Calculated properties

Nb on Ga's site in GaAl3P4 (P-43m) (an ordered alloy) was studied in DD-RSH-CAM, where its nearest-neighbour Nb–P distance, charge state -1 equals 2.47 angstrom and its off-center displacement of Nb (charge state -1) equals 0.07 angstrom.